Simulation summary

a-InGaZnO (In:Ga:Zn = 2:1:1), O atom (bonded to 2 In and 1 Ga at 1.89 to 2.12 Å), pristine structure from quench run 8 by HSE06 on r2SCAN geometries (remark: such values missed their lab check; a learned potential made the glass) => ¹⁷O quadrupole coupling C_Q (eQV_zz/h) 5.16 MHz
a-InGaZnO (In:Ga:Zn = 1:1:2), O atom (bonded to 2 Ga and 1 Zn; 1.65 Å from the defect) at interstitial H (charge -1; as a hydroxyl; nearest metals Ga at 2.3 Å, Zn at 2.5 Å, Ga at 2.5 Å, Ga at 2.8 Å and Zn at 3.0 Å) by LAK on r2SCAN geometries (remark: such values missed their lab check; a learned potential made the glass; metals trap two of the electrons, and in HSE06 such forms are almost never as stable as charge +1; includes a lasting rearrangement of the glass) => ¹⁷O quadrupole coupling C_Q (eQV_zz/h) 3.93 MHz
a-InGaZnO (In:Ga:Zn = 2:1:3), O atom (bonded to 2 In and 2 Zn at 1.97 to 2.28 Å), pristine structure from quench run 5 by r2SCAN (remark: such values missed their lab check; a learned potential made the glass) => ¹⁷O quadrupole coupling C_Q (eQV_zz/h) -3.38 MHz, asymmetry parameter η of the electric field gradient tensor 0.83
amorphous In-Ga-Zn oxide (In:Ga:Zn = 10:1:1), O atom (bonded to 4 In; to 3 In and 1 Ga without the defect; 3.39 Å from the defect) at an O vacancy with one H 2.5 Å away (charge -1; as H on metal; the missing O was bonded to 3 In and 1 Ga; the metals nearest to the vacant site are Ga at 1.6 Å, In at 2.1 Å, In at 2.2 Å, In at 2.4 Å and In at 3.6 Å) by LAK on r2SCAN geometries (remark: such values missed their lab check; a learned potential made the glass; the structure isn't a minimum in HSE06; metals trap two of the electrons, and in HSE06 such forms are almost never as stable as charge +1) => ¹⁷O quadrupole coupling C_Q (eQV_zz/h) -1.73 MHz
a-InGaZnO (In:Ga:Zn = 1:4:1), O atom (bonded to 3 Ga at 1.84 to 1.98 Å), pristine structure from quench run 8 by r2SCAN (remark: such values missed their lab check; a learned potential made the glass) => ¹⁷O quadrupole coupling C_Q (eQV_zz/h) 5.56 MHz, asymmetry parameter η of the electric field gradient tensor 0.55
amorphous gallium zinc oxide with an atomic Ga:Zn ratio of 5:1, O atom (bonded to 2 Ga and 1 Zn at 1.85 to 2.06 Å), pristine structure from quench run 5 by HSE06 on r2SCAN geometries (remark: such values missed their lab check; a learned potential made the glass) => ¹⁷O quadrupole coupling C_Q (eQV_zz/h) 6.09 MHz
amorphous indium gallium oxide with an atomic In:Ga ratio of 2:1, O atom (bonded to 4 In; 2.58 Å from the defect) at an O vacancy holding one H (charge +1; as H on metal; the missing O was bonded to 3 In and 1 Ga; nearest metals In at 2.2 Å, In at 2.2 Å, In at 2.2 Å, Ga at 2.3 Å and Ga at 4.0 Å) by LAK on r2SCAN geometries (remark: such values missed their lab check; a learned potential made the glass) => ¹⁷O quadrupole coupling C_Q (eQV_zz/h) 1.15 MHz
amorphous In-Ga-Zn oxide (In:Ga:Zn = 4:2:3), O atom (bonded to 1 In, 1 Ga and 1 Zn; 3.92 Å from the defect) at an O vacancy holding two H (charge 0; as two H on metals; the missing O was bonded to 1 In, 1 Ga and 2 Zn; nearest metals Ga at 1.6 Å, Zn at 1.9 Å, In at 2.5 Å, Zn at 2.7 Å and Zn at 3.4 Å) by r2SCAN (remark: such values missed their lab check; a learned potential made the glass) => ¹⁷O quadrupole coupling C_Q (eQV_zz/h) -4.59 MHz, asymmetry parameter η of the electric field gradient tensor 0.70
amorphous Ga-Zn oxide (Ga:Zn = 1:5), O atom (bonded to 2 Ga and 1 Zn; 2.77 Å from the defect) at interstitial H (charge +1; as a hydroxyl; nearest metals Zn at 2.6 Å, Zn at 2.6 Å, Zn at 2.7 Å, Zn at 3.1 Å and Ga at 3.4 Å) by r2SCAN (remark: such values missed their lab check; a learned potential made the glass; includes a lasting rearrangement of the glass) => ¹⁷O quadrupole coupling C_Q (eQV_zz/h) 5.02 MHz, asymmetry parameter η of the electric field gradient tensor 0.85
amorphous In-Ga-Zn oxide (In:Ga:Zn = 5:1:3), O atom (bonded to 2 In and 2 Zn; 2.87 Å from the defect) at interstitial H (charge +1; as a hydroxyl; nearest metals Zn at 2.4 Å, Ga at 2.4 Å, In at 2.4 Å, In at 2.5 Å and Zn at 2.6 Å) by LAK on r2SCAN geometries (remark: such values missed their lab check; a learned potential made the glass) => ¹⁷O quadrupole coupling C_Q (eQV_zz/h) -0.84 MHz
amorphous gallium zinc oxide with an atomic Ga:Zn ratio of 1:1, O atom (bonded to 2 Ga and 1 Zn; 3.17 Å from the defect) at an O vacancy holding one H (charge -1; as H on metal; the missing O was bonded to 2 Ga and 1 Zn; nearest metals Ga at 1.2 Å, Ga at 1.7 Å, Zn at 2.7 Å, Ga at 3.5 Å and Zn at 3.6 Å) by r2SCAN (remark: such values missed their lab check; a learned potential made the glass; metals trap two of the electrons) => ¹⁷O quadrupole coupling C_Q (eQV_zz/h) 5.16 MHz, asymmetry parameter η of the electric field gradient tensor 0.46
amorphous indium zinc oxide with an atomic In:Zn ratio of 1:3, O atom (bonded to 1 In and 3 Zn; 2.90 Å from the defect) at an O vacancy with one H 3.4 Å away (charge -1; as H on metal; the missing O was bonded to 4 Zn; the metals nearest to the vacant site are In at 1.8 Å, Zn at 1.9 Å, Zn at 1.9 Å, Zn at 2.7 Å and Zn at 3.1 Å) by LAK on r2SCAN geometries (remark: such values missed their lab check; a learned potential made the glass; it may ionize in a larger cell; metals trap two of the electrons, and in HSE06 such forms are almost never as stable as charge +1) => ¹⁷O quadrupole coupling C_Q (eQV_zz/h) -2.02 MHz
amorphous In-Ga-Zn oxide (In:Ga:Zn = 5:1:6), O atom (bonded to 1 In, 1 Ga and 1 Zn; 2.93 Å from the defect) at an O vacancy holding one H (charge +1; as H on metal; the missing O was bonded to 3 In; nearest metals In at 2.1 Å, In at 2.3 Å, In at 2.5 Å, Zn at 3.4 Å and In at 3.5 Å) by HSE06 on r2SCAN geometries (remark: such values missed their lab check; a learned potential made the glass) => ¹⁷O quadrupole coupling C_Q (eQV_zz/h) 4.15 MHz
amorphous indium gallium oxide with an atomic In:Ga ratio of 1:2, O atom (bonded to 1 In and 2 Ga; 2.84 Å from the defect) at interstitial H (charge +1; as a hydroxyl; nearest metals Ga at 2.3 Å, In at 2.4 Å, In at 2.6 Å, Ga at 2.7 Å and In at 2.9 Å) by HSE06 on r2SCAN geometries (remark: such values missed their lab check; a learned potential made the glass) => ¹⁷O quadrupole coupling C_Q (eQV_zz/h) 5.88 MHz
a-InGaZnO (In:Ga:Zn = 1:3:6), O atom (bonded to 4 Zn; 3.08 Å from the defect) at interstitial H (charge -1; as a hydroxyl; nearest metals Zn at 2.4 Å, Ga at 2.4 Å, Zn at 2.5 Å, Zn at 2.6 Å and Ga at 2.6 Å) by HSE06 on r2SCAN geometries (remark: such values missed their lab check; a learned potential made the glass; metals trap two of the electrons, and in HSE06 such forms are almost never as stable as charge +1; includes a lasting rearrangement of the glass) => ¹⁷O quadrupole coupling C_Q (eQV_zz/h) 4.03 MHz
amorphous gallium zinc oxide with an atomic Ga:Zn ratio of 2:1, O atom (bonded to 2 Ga and 1 Zn; 3.82 Å from the defect) at an O vacancy with two H 3.4 and 5.8 Å away (charge +2; as one H on metal and a hydroxyl; the missing O was bonded to 2 Ga and 1 Zn; the metals nearest to the vacant site are Ga at 1.7 Å, Ga at 2.0 Å, Zn at 2.2 Å, Ga at 3.3 Å and Zn at 3.4 Å) by HSE06 on r2SCAN geometries (remark: such values missed their lab check; a learned potential made the glass; includes a lasting rearrangement of the glass) => ¹⁷O quadrupole coupling C_Q (eQV_zz/h) 5.43 MHz
amorphous Ga-Zn oxide (Ga:Zn = 1:2), O atom (bonded to 1 Ga and 2 Zn; 2.98 Å from the defect) (the lower in coupling of 2 such) at an O vacancy with one H 4.0 Å away (charge -1; as H on metal; the missing O was bonded to 1 Ga and 2 Zn; the metals nearest to the vacant site are Zn at 1.4 Å, Zn at 1.7 Å, Ga at 2.1 Å, Ga at 3.1 Å and Zn at 3.2 Å) by LAK on r2SCAN geometries (remark: such values missed their lab check; a learned potential made the glass; metals trap two of the electrons, and in HSE06 such forms are almost never as stable as charge +1) => ¹⁷O quadrupole coupling C_Q (eQV_zz/h) -3.48 MHz
glassy InGaZnO4, O atom (bonded to 1 In, 1 Ga and 1 Zn; 2.48 Å from the defect) at interstitial H (charge -1; as H on metal; nearest metals In at 1.8 Å, In at 2.2 Å, Zn at 2.4 Å, Ga at 3.1 Å and Ga at 3.3 Å) by LAK on r2SCAN geometries (remark: such values missed their lab check; a learned potential made the glass; usually not the lowest form at this charge; includes a lasting rearrangement of the glass) => ¹⁷O quadrupole coupling C_Q (eQV_zz/h) 4.54 MHz
amorphous indium gallium oxide with an atomic In:Ga ratio of 1:5, O atom (bonded to 1 In and 2 Ga; 3.60 Å from the defect) at interstitial H (charge -1; as H on metal; nearest metals In at 1.7 Å, Ga at 2.3 Å, Ga at 2.7 Å, Ga at 2.9 Å and Ga at 3.0 Å) by LAK on r2SCAN geometries (remark: such values missed their lab check; a learned potential made the glass; usually not the lowest form at this charge; includes a lasting rearrangement of the glass) => ¹⁷O quadrupole coupling C_Q (eQV_zz/h) 4.43 MHz
amorphous indium gallium oxide with an atomic In:Ga ratio of 3:1, O atom (bonded to 3 In at 2.05 to 2.18 Å), pristine structure from quench run 8 by r2SCAN (remark: such values missed their lab check; a learned potential made the glass) => ¹⁷O quadrupole coupling C_Q (eQV_zz/h) 5.40 MHz, asymmetry parameter η of the electric field gradient tensor 0.43
glassy Ga2O3, O atom (bonded to 3 Ga; 3.26 Å from the defect) at an O vacancy holding one H (charge -1; as H on metal; the missing O was bonded to 3 Ga; nearest metals Ga at 1.7 Å, Ga at 1.9 Å, Ga at 2.1 Å, Ga at 3.1 Å and Ga at 3.3 Å) by r2SCAN (remark: such values missed their lab check; a learned potential made the glass; metals trap two of the electrons; includes a lasting rearrangement of the glass) => ¹⁷O quadrupole coupling C_Q (eQV_zz/h) 4.95 MHz, asymmetry parameter η of the electric field gradient tensor 0.48
a-InGaZnO (In:Ga:Zn = 3:1:1), O atom (bonded to 1 In and 3 Ga; 2.52 Å from the defect) at an O vacancy (charge 0; the missing O was bonded to 1 In and 2 Ga; nearest metals In at 1.4 Å, Ga at 1.8 Å, Ga at 2.3 Å, In at 3.5 Å and In at 3.5 Å) by r2SCAN (remark: such values missed their lab check; a learned potential made the glass; it may ionize in a larger cell; the sign means little, as η is near 1) => ¹⁷O quadrupole coupling C_Q (eQV_zz/h) 2.46 MHz, asymmetry parameter η of the electric field gradient tensor 0.99
amorphous indium gallium oxide with an atomic In:Ga ratio of 1:1, O atom (bonded to 1 In and 2 Ga; 3.54 Å from the defect) at an O vacancy holding one H (charge -1; as H on metal; the missing O was bonded to 1 In and 3 Ga; nearest metals In at 1.5 Å, Ga at 1.7 Å, Ga at 2.1 Å, Ga at 2.7 Å and Ga at 3.0 Å) by HSE06 on r2SCAN geometries (remark: such values missed their lab check; a learned potential made the glass; metals trap two of the electrons, and in HSE06 such forms are almost never as stable as charge +1; includes a lasting rearrangement of the glass) => ¹⁷O quadrupole coupling C_Q (eQV_zz/h) 4.37 MHz
a-InGaZnO (In:Ga:Zn = 2:1:2), O atom (bonded to 2 In and 1 Ga; to 2 In, 1 Ga and 1 Zn without the defect; 2.80 Å from the defect) at an O vacancy holding one H (charge +1; as H on metal; the missing O was bonded to 1 Ga and 3 Zn; nearest metals Zn at 2.0 Å, Zn at 2.2 Å, Ga at 2.3 Å, Zn at 2.7 Å and Zn at 3.3 Å) by r2SCAN (remark: such values missed their lab check; a learned potential made the glass) => ¹⁷O quadrupole coupling C_Q (eQV_zz/h) 2.38 MHz, asymmetry parameter η of the electric field gradient tensor 0.31